Simulation summary

1. GeSb₂S₂Te₂ (R3m, #160): LDA cell volume per atom 25.8 Å³ per atom
2. RuRhAl₂ (P4/mmm, #123): PBEsol bulk modulus 215 GPa
3. PbSnSeTe (R3m, #160): HSEsol calculated Eg 0.25 eV
4. HfZr₂N₃ (P-3m1, #164): WC (remark: doubtful: it includes the strain energy of another functional's geometry) ΔHf -2.17 eV per atom
5. ZrSeF₂ (P4/mmm, #123), antimony on the zirconium site (Sb_{Zr}), substituted fraction x = 1/8: PBE substitution energy 5.79 eV
6. MgSiO₃ (magnesium metasilicate) (R32, #155): MACE-MPA-0 (machine-learned potential) elastic stiffness c44 117.6 GPa, highest phonon frequency at q = 0 for the cell used in the calculation 809.8 cm⁻¹, Poisson's ratio (Hill) 0.260, polycrystalline longitudinal elastic wave velocity vl 9.837 km/s, polycrystalline transverse sound velocity 5.600 km/s, Debye temperature from elastic constants 893.3 K; vs experiment: MgSiO3 (enstatite, Pbca): Poisson's ratio = 0.22, Debye temperature = 731 K (from elastic constants, from room-temperature mean sound velocity); MgSiO3 (perovskite, Pnma): longitudinal speed of sound = 10.94 km/s (298 K), transverse speed of sound = 6.69 km/s (298 K, isotropic average)
7. (111)-oriented diamond cubic silicon surface (Fd-3m, #227), 9.4 Å slab, dangling bonds saturated with H: HSE06@PBE calculated direct band gap 2.527 eV; vs experiment: bulk Si (Fd-3m): smallest direct gap = 3.5 eV (298 K, at zone centre)
8. (11-20)-oriented AgCuCl₂ surface (P3m1, #156), 5.9 Å thick film: PBE electron affinity χ 4.02 eV
9. FePtPd₂Ni₂ (C2, #5): EAM (force field) cell volume per atom 12.9 Å³ per atom
10. CdHgS2 (P3m1), (11-20) surface, 8.4 Å film: SevenNet-l3i5 (machine-learned potential) E_surf 0.21 J/m^2
11. Ga₃SeS₂ (C2/m, #12), free-standing 2D crystal, 3 ML: LDA electron affinity χ 4.36 eV
12. In₂GaAs₃ (I-4m2, #119), neutral antisite gallium on the indium sublattice (Ga_{In}), 30-site supercell, all Δμ = 0 relative to the elemental phases: PET-OMAD-S (machine-learned potential) formation energy -0.20 eV